SrCaGe [Pnma] by derived from HSE06, and from the study of doping limits (r2SCAN, against HSE06's band edges) → energy difference between the n-type and p-type doping limits 1.93 eV
galaxite (MnAl2O4) by a search for hops corrected in HSE06 (with a learned potential, which alone relaxed some or all structures) (remark: here with no correction for the supercell's size) → E_m(V_O) along the lowest-barrier path (HSE06) 0.78 eV
TiV2O4(310) slab [Fd-3m] by r2SCAN+U → adsorption energy of atomic hydrogen on a surface anion -0.29 eV
Mn5O8 [C2/m], neutral manganese vacancy defect by r2SCANh → change in total cell magnetization due to one vacancy 3 μ_B